Relaxed structures from a DFT study of Si on P's site at the perfect screw dislocation in GaP (F-43m)

They can include metastable forms and reference structures, such as a clean host or a free molecule. Learned potentials proposed many of the starting structures, and made any amorphous part.

The defect in the dipole's cell (Ga288P287Si, charge -1), relaxed in r2SCAN:
576
Lattice="20.4179 -18.8984 1.9269 19.8643 18.8984 -1.9277 0 0 15.4207" pbc="T T T"
Ga 28.945 9.835 -0.938
P 13.313 8.978 -0.708
P 26.704 9.1 -0.727
Ga 13.308 6.622 -0.642
Ga 15.536 9.786 -0.569
Ga 24.45 13.036 -0.574
P 17.797 5.887 -0.481
P 24.484 5.942 -0.542
Ga 20.02 6.695 -0.467
P 20.009 9.057 -0.507
Ga 22.234 9.864 -0.546
P 15.535 12.145 -0.534
P 22.225 12.227 -0.487
Ga 17.753 12.957 -0.451
Ga 17.827 3.529 -0.341
P 17.734 15.315 -0.309
Ga 19.943 16.137 -0.283
Ga 39.16 0.386 0.028
P 19.878 18.492 -0.026
Ga 5.565 0.461 0.097
Ga 28.87 0.502 0.267
P 24.705 -3.513 0.371
Ga 13.575 -2.842 0.367
P 5.475 2.808 0.37
Ga 34.582 3.464 0.412
Ga 26.934 -2.697 0.451
P 32.366 2.625 0.573
Ga 7.7 3.558 0.608
Ga 11.348 -6.053 0.742
P 11.393 -3.734 0.661
P 7.701 5.928 0.71
P 29.225 -6.673 0.809
Ga 30.08 6.681 0.866
P 9.94 9.039 0.95
P 30.082 9.047 0.943
Ga 9.934 6.674 1.028
P 9.088 -6.7 1.072
Ga 31.447 -5.906 1.161
Ga 27.841 3.666 1.239
P 27.826 6.001 1.166
Ga 12.181 9.783 1.171
Ga 25.589 9.885 1.239
P 31.426 -3.519 1.255
P 12.238 2.679 1.295
P 14.441 5.854 1.329
P 25.59 12.253 1.308
Ga 16.666 6.656 1.425
Ga 23.367 6.725 1.393
P 16.659 9.016 1.375
P 23.36 9.089 1.366
Ga 18.882 9.824 1.422
Ga 14.407 12.932 1.379
P 4.555 -3.498 1.519
Ga 33.667 -2.811 1.529
Ga 6.767 -2.662 1.451
P 10.302 -0.552 1.502
P 25.631 2.795 1.518
Ga 14.455 3.493 1.471
P 21.142 5.918 1.469
P 18.872 12.183 1.471
Ga 21.092 12.994 1.465
P 18.949 2.741 1.622
Ga 21.165 3.556 1.605
P 21.061 15.352 1.617
P 33.529 -0.459 1.834
Ga 12.44 0.354 1.845
Ga 25.591 0.421 1.825
P 16.82 -0.435 1.948
P 23.405 -0.379 1.909
Ga 2.201 0.423 1.927
Ga 19.026 0.387 1.897
Ga 35.77 0.354 1.932
P 6.688 -0.323 2.004
P 19.227 -16.156 2.203
Ga 21.439 -15.336 2.218
P 21.336 -3.547 2.2
Ga 16.885 -2.791 2.188
Ga 23.553 -2.726 2.236
P 19.146 -6.716 2.348
P 14.671 -3.605 2.314
P 35.729 2.704 2.294
Ga 4.361 3.588 2.31
P 21.416 -12.976 2.351
Ga 16.933 -12.252 2.395
Ga 23.638 -12.17 2.423
P 16.93 -9.887 2.445
Ga 19.155 -9.078 2.397
Ga 14.681 -5.964 2.443
Ga 21.369 -5.905 2.352
P 14.708 -13.061 2.49
P 23.637 -9.807 2.451
P 25.867 -6.636 2.507
P 28.13 -3.479 2.52
Ga 10.196 -2.8 2.498
Ga 25.863 -8.997 2.58
P 8.825 2.886 2.621
Ga 31.219 3.49 2.626
Ga 12.456 -9.11 2.653
P 12.459 -6.753 2.667
Ga 28.109 -5.853 2.682
P 31.219 5.864 2.726
Ga 8.745 0.566 2.895
Ga 28.882 0.566 2.853
Ga 28.949 9.853 2.919
P 11.08 5.871 3.022
P 32.603 -6.761 3.085
Ga 7.963 -5.862 3.059
P 28.964 2.889 3.132
Ga 11.078 3.5 3.12
Ga 26.71 6.739 3.141
P 13.302 9.013 3.147
P 26.71 9.102 3.139
P 7.987 -3.484 3.219
Ga 30.344 -2.796 3.248
Ga 13.31 6.648 3.215
P 24.484 5.948 3.314
P 20.007 9.05 3.347
Ga 15.532 9.797 3.286
Ga 22.231 9.858 3.309
P 15.525 12.158 3.321
Ga 24.448 13.029 3.275
P 34.816 -3.609 3.436
Ga 24.507 3.585 3.434
P 17.79 5.876 3.374
Ga 20.014 6.688 3.387
P 22.224 12.219 3.366
Ga 17.746 12.964 3.405
Ga 3.408 -2.723 3.504
P 15.589 2.701 3.456
P 22.288 2.777 3.55
Ga 17.812 3.515 3.515
P 17.72 15.323 3.549
Ga 37.026 -2.793 3.558
Ga 19.932 16.142 3.576
P 26.823 -0.323 3.745
P 3.27 -0.377 3.834
P 20.145 -0.406 3.844
P 36.966 -0.436 3.799
Ga 15.628 0.355 3.817
Ga 22.338 0.421 3.817
Ga 39.169 0.386 3.848
P 19.853 18.497 3.837
P 13.381 -0.459 3.918
Ga 32.578 0.347 3.905
Ga 5.449 0.429 3.918
P 22.566 -16.121 4.122
P 18.007 -3.582 4.128
Ga 20.219 -2.761 4.099
Ga 18.085 -15.383 4.16
P 24.696 -3.498 4.224
Ga 13.524 -2.809 4.221
P 5.488 2.799 4.226
P 18.065 -13.019 4.302
Ga 20.287 -12.207 4.286
P 20.282 -9.844 4.326
P 22.5 -6.672 4.304
Ga 18.029 -5.941 4.27
Ga 26.914 -2.661 4.293
P 30.437 -0.552 4.252
Ga 34.59 3.489 4.284
P 24.76 -12.952 4.356
Ga 15.812 -9.111 4.389
Ga 22.508 -9.035 4.362
P 15.809 -6.75 4.355
Ga 24.728 -5.861 4.392
Ga 13.588 -12.272 4.462
Ga 26.985 -12.164 4.527
P 13.59 -9.912 4.531
P 26.985 -9.807 4.531
P 11.277 -3.509 4.497
P 32.376 2.676 4.457
Ga 7.69 3.674 4.504
Ga 11.299 -5.905 4.591
P 7.685 6.004 4.579
P 29.231 -6.698 4.67
Ga 30.072 6.668 4.716
Ga 29.223 -9.056 4.752
P 9.943 9.047 4.808
P 30.079 9.038 4.792
P 9.08 -6.675 4.934
Ga 9.938 6.686 4.883
Ga 31.493 -6.049 5.008
P 27.837 5.935 5.032
P 31.533 -3.731 5.09
Ga 27.842 3.564 5.137
Ga 12.181 9.79 5.056
Ga 25.578 9.893 5.09
P 12.225 2.631 5.18
P 14.434 5.838 5.18
Ga 23.361 6.722 5.249
P 16.657 9.013 5.226
P 23.355 9.085 5.221
P 25.574 12.251 5.166
Ga 14.405 12.93 5.248
Ga 6.786 -2.698 5.279
Ga 14.447 3.469 5.334
P 21.137 5.919 5.323
Ga 16.661 6.65 5.279
Ga 18.882 9.823 5.275
P 18.875 12.185 5.321
Ga 21.097 12.998 5.316
P 4.562 -3.511 5.367
Ga 33.717 -2.844 5.382
P 25.615 2.805 5.374
Ga 8.717 0.524 5.513
P 18.947 2.741 5.472
Ga 21.163 3.559 5.455
P 21.071 15.359 5.465
P 33.777 -0.489 5.706
P 16.815 -0.442 5.743
Ga 19.011 0.385 5.719
Ga 25.702 0.453 5.651
P 6.58 -0.372 5.792
P 23.48 -0.365 5.759
Ga 2.194 0.422 5.811
Ga 35.928 0.358 5.79
Ga 12.352 0.319 5.914
Ga 16.876 -2.796 6.028
P 19.225 -16.159 6.053
Ga 21.438 -15.343 6.068
P 14.665 -3.613 6.137
P 21.343 -3.539 6.061
Ga 23.56 -2.714 6.099
P 35.754 2.701 6.145
Ga 4.357 3.586 6.149
P 21.416 -12.982 6.204
P 19.149 -6.711 6.208
Ga 21.373 -5.9 6.21
Ga 16.938 -12.244 6.254
Ga 23.638 -12.174 6.278
P 16.933 -9.88 6.306
P 23.632 -9.814 6.305
Ga 19.157 -9.073 6.255
Ga 14.679 -5.973 6.283
P 28.09 -3.512 6.347
P 14.714 -13.044 6.357
Ga 25.861 -9.02 6.43
P 25.854 -6.66 6.357
P 8.821 2.762 6.412
Ga 12.452 -9.116 6.474
P 12.451 -6.754 6.463
Ga 28.088 -5.873 6.527
Ga 31.174 3.495 6.515
Ga 10.196 -2.894 6.567
P 30.418 -0.562 6.566
P 31.204 5.868 6.587
Ga 28.945 9.837 6.773
Ga 7.944 -5.874 6.927
Ga 30.342 -2.89 6.904
P 10.29 -0.569 6.908
Ga 11.04 3.5 6.95
P 11.066 5.866 6.873
P 32.597 -6.755 6.996
P 28.953 2.765 7.038
Ga 26.698 6.756 6.966
P 13.311 8.982 6.999
P 26.702 9.108 6.98
P 7.948 -3.511 7.106
Ga 13.307 6.626 7.067
Ga 15.535 9.788 7.141
Ga 24.45 13.036 7.137
P 17.797 5.888 7.23
P 24.481 5.945 7.167
Ga 20.02 6.696 7.245
P 20.009 9.057 7.204
Ga 22.234 9.864 7.165
P 15.533 12.147 7.176
P 22.224 12.227 7.224
P 34.809 -3.613 7.323
P 15.615 2.708 7.317
Ga 24.499 3.582 7.304
Ga 17.751 12.957 7.259
Ga 37.018 -2.796 7.428
Ga 3.421 -2.715 7.354
P 22.278 2.776 7.401
Ga 17.827 3.53 7.37
P 17.732 15.316 7.401
Ga 19.941 16.137 7.427
Ga 32.491 0.308 7.556
Ga 22.323 0.418 7.64
P 3.349 -0.365 7.694
P 20.114 -0.403 7.686
P 26.713 -0.38 7.655
P 36.973 -0.442 7.708
Ga 15.79 0.365 7.668
Ga 39.162 0.385 7.73
P 19.875 18.492 7.682
P 13.639 -0.485 7.755
Ga 5.565 0.461 7.807
P 22.559 -16.12 7.98
Ga 18.098 -15.374 8.017
P 17.991 -3.576 7.981
Ga 20.206 -2.758 7.95
Ga 28.846 0.532 7.984
Ga 20.292 -12.207 8.14
Ga 18.019 -5.937 8.125
P 24.696 -3.517 8.079
Ga 13.576 -2.842 8.078
P 5.476 2.807 8.08
Ga 34.579 3.463 8.126
P 18.071 -13.015 8.156
P 24.761 -12.952 8.214
P 20.283 -9.847 8.181
Ga 15.802 -9.105 8.246
Ga 22.507 -9.04 8.218
P 15.796 -6.741 8.212
P 22.497 -6.68 8.16
Ga 24.724 -5.874 8.247
Ga 26.925 -2.709 8.178
Ga 13.574 -12.257 8.322
P 32.36 2.627 8.286
Ga 7.7 3.558 8.318
Ga 26.981 -12.146 8.411
P 13.57 -9.886 8.387
P 26.985 -9.792 8.4
P 11.394 -3.734 8.372
P 7.701 5.927 8.421
P 29.223 -6.68 8.521
Ga 11.349 -6.053 8.453
Ga 29.228 -9.044 8.61
Ga 30.079 6.683 8.579
Ga 9.933 6.675 8.739
P 9.94 9.038 8.661
P 30.082 9.05 8.653
P 9.088 -6.699 8.782
Ga 31.443 -5.9 8.867
Ga 27.826 3.691 8.94
P 27.82 6.02 8.869
Ga 12.18 9.787 8.879
P 31.415 -3.523 8.969
P 12.238 2.679 9.006
P 14.44 5.856 9.038
Ga 25.59 9.885 8.951
P 25.59 12.253 9.02
Ga 16.666 6.657 9.135
Ga 23.367 6.726 9.104
P 16.658 9.018 9.086
P 23.36 9.089 9.077
Ga 18.881 9.825 9.133
Ga 14.402 12.937 9.088
P 4.554 -3.498 9.23
Ga 33.658 -2.804 9.237
Ga 6.766 -2.662 9.162
P 10.302 -0.552 9.213
P 25.626 2.797 9.223
Ga 14.455 3.495 9.181
P 21.143 5.918 9.18
P 18.87 12.185 9.181
Ga 21.091 12.995 9.175
P 18.95 2.741 9.333
Ga 21.166 3.556 9.316
P 21.059 15.353 9.328
P 33.552 -0.457 9.537
Ga 25.578 0.42 9.525
P 23.394 -0.382 9.612
Ga 2.199 0.422 9.637
Ga 12.441 0.355 9.555
Ga 19.028 0.387 9.608
Ga 35.779 0.355 9.632
P 16.822 -0.434 9.659
P 6.687 -0.323 9.715
P 19.225 -16.158 9.913
Ga 21.437 -15.338 9.927
P 21.332 -3.548 9.909
Ga 16.886 -2.791 9.899
Ga 23.548 -2.728 9.946
P 14.672 -3.604 10.024
P 35.729 2.705 10.005
Ga 4.36 3.587 10.02
P 21.414 -12.979 10.061
Ga 16.932 -12.253 10.106
Ga 23.635 -12.174 10.133
Ga 19.154 -9.079 10.107
P 19.144 -6.718 10.059
Ga 21.366 -5.906 10.062
P 14.706 -13.061 10.202
P 16.929 -9.888 10.156
P 23.632 -9.813 10.161
P 25.856 -6.65 10.217
Ga 14.682 -5.964 10.153
P 28.119 -3.505 10.212
Ga 10.196 -2.8 10.209
Ga 25.857 -9.006 10.29
P 8.825 2.887 10.332
Ga 12.457 -9.109 10.364
P 12.46 -6.752 10.377
Ga 28.093 -5.861 10.387
Ga 31.213 3.487 10.357
P 31.221 5.865 10.436
Ga 8.744 0.566 10.606
Ga 28.89 0.592 10.578
Ga 28.95 9.853 10.631
P 11.08 5.872 10.733
P 32.6 -6.759 10.794
Ga 7.964 -5.862 10.77
P 28.947 2.915 10.818
Ga 11.078 3.501 10.83
P 7.987 -3.484 10.93
Ga 30.33 -2.746 10.947
Ga 13.309 6.651 10.925
Ga 26.712 6.738 10.856
P 13.3 9.016 10.858
P 26.711 9.101 10.851
P 24.486 5.947 11.025
Ga 15.53 9.801 10.996
Ga 22.232 9.858 11.02
P 15.522 12.161 11.03
Ga 24.448 13.027 10.987
P 34.811 -3.605 11.144
Ga 24.51 3.584 11.144
P 17.791 5.877 11.085
Ga 20.015 6.688 11.098
P 20.007 9.05 11.058
P 22.224 12.219 11.076
Ga 17.743 12.966 11.115
Ga 3.406 -2.723 11.216
P 15.59 2.701 11.166
Ga 17.814 3.515 11.226
Ga 37.02 -2.791 11.267
P 22.291 2.776 11.261
P 17.716 15.326 11.259
Ga 19.928 16.143 11.287
P 26.804 -0.315 11.434
P 3.267 -0.377 11.546
P 36.967 -0.434 11.509
Ga 15.63 0.356 11.528
Ga 22.342 0.419 11.527
P 13.382 -0.459 11.629
P 20.148 -0.406 11.556
Ga 32.57 0.33 11.611
Ga 5.446 0.429 11.629
Ga 39.167 0.386 11.558
P 19.848 18.499 11.551
P 22.565 -16.122 11.832
P 18.008 -3.581 11.839
Ga 20.221 -2.761 11.811
Ga 18.083 -15.382 11.87
P 24.697 -3.497 11.931
Ga 13.524 -2.809 11.932
Si 30.424 -0.54 11.947
P 5.487 2.799 11.937
P 18.065 -13.018 12.012
Ga 20.287 -12.207 11.996
P 20.281 -9.844 12.037
P 22.499 -6.673 12.014
Ga 18.03 -5.94 11.981
Ga 26.917 -2.654 11.978
Ga 34.592 3.501 11.997
P 24.759 -12.953 12.066
Ga 15.812 -9.109 12.1
Ga 22.507 -9.035 12.072
P 15.81 -6.749 12.066
Ga 24.727 -5.86 12.1
Ga 13.587 -12.27 12.175
Ga 26.984 -12.164 12.238
P 13.59 -9.91 12.242
P 26.985 -9.808 12.241
P 11.278 -3.509 12.208
P 32.395 2.68 12.171
Ga 7.69 3.674 12.214
Ga 11.299 -5.905 12.302
P 7.684 6.004 12.29
P 29.233 -6.697 12.376
Ga 30.075 6.667 12.427
Ga 29.221 -9.052 12.462
P 9.943 9.049 12.518
P 30.079 9.037 12.503
P 9.08 -6.675 12.644
Ga 9.938 6.688 12.593
Ga 31.498 -6.048 12.726
P 27.841 5.928 12.746
P 31.536 -3.744 12.79
Ga 27.848 3.551 12.848
Ga 12.182 9.787 12.772
Ga 25.58 9.889 12.804
P 12.225 2.631 12.89
P 14.434 5.839 12.89
P 16.656 9.014 12.935
P 23.356 9.084 12.932
P 25.575 12.248 12.878
Ga 6.785 -2.698 12.99
Ga 14.447 3.47 13.044
P 21.139 5.918 13.034
Ga 16.661 6.65 12.989
Ga 23.363 6.721 12.96
Ga 18.882 9.823 12.985
P 18.874 12.186 13.03
Ga 14.405 12.931 12.96
Ga 21.097 12.998 13.027
P 4.562 -3.512 13.078
Ga 33.705 -2.838 13.092
P 25.618 2.805 13.085
Ga 8.716 0.523 13.223
P 18.949 2.741 13.183
Ga 21.166 3.558 13.166
P 21.07 15.359 13.174
Ga 25.706 0.453 13.349
P 33.795 -0.483 13.417
Ga 19.015 0.385 13.432
P 6.579 -0.372 13.503
P 16.818 -0.442 13.454
P 23.485 -0.365 13.473
Ga 2.19 0.422 13.523
Ga 35.934 0.357 13.508
Ga 12.351 0.319 13.624
Ga 16.877 -2.796 13.739
P 19.225 -16.158 13.762
Ga 21.437 -15.342 13.778
P 14.665 -3.613 13.848
P 21.347 -3.538 13.773
Ga 23.566 -2.714 13.807
P 21.417 -12.981 13.914
P 19.152 -6.708 13.919
Ga 21.375 -5.898 13.921
P 35.758 2.704 13.855
Ga 4.357 3.588 13.86
Ga 16.942 -12.236 13.964
Ga 23.639 -12.173 13.988
P 16.937 -9.874 14.017
P 23.633 -9.813 14.015
Ga 19.16 -9.069 13.965
Ga 14.679 -5.972 13.994
P 28.098 -3.505 14.046
P 14.722 -13.033 14.068
Ga 25.862 -9.018 14.139
P 25.857 -6.657 14.065
P 8.821 2.762 14.122
Ga 12.452 -9.116 14.185
P 12.451 -6.754 14.173
Ga 28.091 -5.864 14.23
Ga 31.19 3.49 14.212
Ga 10.195 -2.894 14.277
P 30.433 -0.565 14.301
P 31.206 5.866 14.297
Ga 7.944 -5.875 14.638
Ga 30.355 -2.883 14.601
P 10.289 -0.569 14.618
P 11.066 5.865 14.583
P 32.6 -6.761 14.713
Ga 11.039 3.5 14.66
Ga 26.704 6.745 14.682
P 7.947 -3.512 14.816
P 28.967 2.751 14.756
P 34.809 -3.611 15.031
P 15.615 2.708 15.027
Ga 24.503 3.579 15.016
Ga 37.017 -2.794 15.141
Ga 3.42 -2.715 15.064
P 22.282 2.776 15.114
Ga 32.482 0.297 15.257
P 3.349 -0.365 15.404
P 20.12 -0.402 15.4
P 26.722 -0.371 15.371
P 36.971 -0.441 15.431
Ga 15.79 0.365 15.378
Ga 22.33 0.418 15.354
P 13.639 -0.486 15.465
P 22.559 -16.119 15.691
Ga 18.099 -15.372 15.727
P 17.993 -3.575 15.691
Ga 20.208 -2.757 15.661
Ga 18.02 -5.936 15.835
P 18.075 -13.012 15.867
P 24.761 -12.95 15.925
Ga 20.294 -12.204 15.85
P 20.286 -9.844 15.891
Ga 22.51 -9.036 15.928
P 15.797 -6.74 15.923
P 22.502 -6.677 15.87
Ga 13.575 -12.256 16.032
Ga 15.803 -9.104 15.957
Ga 24.73 -5.87 15.955
Ga 26.981 -12.143 16.121
P 13.571 -9.885 16.098
P 26.987 -9.788 16.109
Ga 29.229 -9.04 16.32
